Crystal & Space group & Case & Functional & Remark & Surface energy [J/m²] \\
\hline
Pt4Sn & Imma & (001) surface, 14.7 Å film & HSE06 hybrid DFT & doubtful: it includes the strain energy of another functional's geometry & 1.69 \\
Ta3Ni4(100) & #139 & 4.7 Å thick layer & EAM (force field) & - & 2.19 \\
PdNiZnIn(110) & #216 & 8.7 Å thick layer & vdW-DF-cx & doubtful: it includes the strain energy of another functional's geometry & 1.35 \\
Ti2Ni3Si4(110) & #64 & 4.7 Å thick layer & PET-OMat-S (machine-learned potential) & - & 1.78 \\
InGaAlSb3 & Amm2 & (010) surface, 8.7 Å film & HSE06 hybrid DFT & doubtful: it includes the strain energy of another functional's geometry & 0.40 \\
Ce2In(11-20) & #194 & 8.1 Å thick layer & SevenNet-l3i5 (machine-learned potential) & - & 0.39 \\
RbInP(010) & #12 & 6.2 Å thick layer & HSE06 hybrid DFT & - & 0.46 \\
Ru3Co2Ni2(0001) & #166 & 14.3 Å thick layer & r2SCAN meta-GGA & - & 2.18 \\
CdSnCl6(10-10) & #148 & 9.0 Å thick layer & BEEF-vdW & doubtful: it includes the strain energy of another functional's geometry & 0.17 \\
cesium tetrafluoroarsenate(III) & #5 & (100) surface, 19.0 Å thick layer & HSE06 hybrid DFT & - & 0.07 \\
ordered Ga0.75Al0.25P0.5Sb0.5(11-20) & #160 & 10.2 Å thick layer & r2SCAN meta-GGA & - & 0.56 \\
YWN3(100) & #40 & 5.6 Å thick layer & TM & doubtful: it includes the strain energy of another functional's geometry & 1.61 \\
Ta2RuN3(10-10) & #189 & 13.3 Å thick layer & HSE12 & doubtful: it includes the strain energy of another functional's geometry & 3.36 \\
LaYCu2Si2(11-20) & #164 & 8.3 Å thick layer & MS-PBEl & doubtful: it includes the strain energy of another functional's geometry & 1.38 \\
MgY4Te5 & I4/m & (100) surface, 9.6 Å film & DFT-LDA & doubtful: it includes the strain energy of another functional's geometry & 0.72 \\
Ca3Sn(10-11) & #176 & 12.4 Å thick layer & DFT (PBEsol) & - & 0.86 \\
lithium cadmium borate(001) & #2 & 11.0 Å thick layer & rVV10 & doubtful: it includes the strain energy of another functional's geometry & 0.50 \\
Cs2CuBrCl6(100) & #139 & 3.7 Å thick layer & PET-OMAD-S (machine-learned potential) & - & 0.12 \\
ordered Cd0.2Zn0.8O(100) & #82 & 7.3 Å thick layer & WC & doubtful: it includes the strain energy of another functional's geometry & 1.63 \\
ZrCoNiSn(110) & #216 & 11.0 Å thick layer & r2SCAN meta-GGA & - & 1.48 \\
ordered Ca2NBr0.5I0.5(11-20) & #166 & 7.4 Å thick layer & r2SCAN+rVV10+SOC & doubtful: it includes the strain energy of another functional's geometry & 0.86 \\
Ta5Fe(110) & #123 & 9.0 Å thick layer & BEEF-vdW & doubtful: it includes the strain energy of another functional's geometry & 2.61 \\
LaNi2In & R-3m & (10-10) surface, 7.7 Å film & BLYP & doubtful: it includes the strain energy of another functional's geometry & 0.72 \\
MnRh6Al5 & Cmmm & (010) surface, 12.6 Å film & MACE-MPA-0 (machine-learned potential) & - & 1.96 \\
ordered AlP0.5Sb0.5(110) & #122 & 6.2 Å thick layer & HSE12 & doubtful: it includes the strain energy of another functional's geometry & 0.83 \\
MgTiCuIn(110) & #99 & 8.5 Å thick layer & r2SCAN meta-GGA & - & 1.19 \\
SrCa2Te3 & Immm & (001) surface, 20.4 Å film & r2SCAN meta-GGA & - & 0.72 \\
lanthanum oxybromide(100) & #129 & 12.3 Å thick layer & DFT (PBEsol) & - & 0.69 \\
YWO4(010) & #65 & 13.8 Å thick layer & DFT-LDA & doubtful: it includes the strain energy of another functional's geometry & 0.85 \\
Ag7In3(100) & #12 & 7.3 Å thick layer & HSE06 hybrid DFT & doubtful: it includes the strain energy of another functional's geometry & 0.81 \\
LaCuO3 & Ama2 & (010) surface, 12.7 Å film & r2SCAN meta-GGA & - & 1.05 \\
ScHfZn2(110) & #123 & 6.9 Å thick layer & r2SCAN meta-GGA & - & 1.64 \\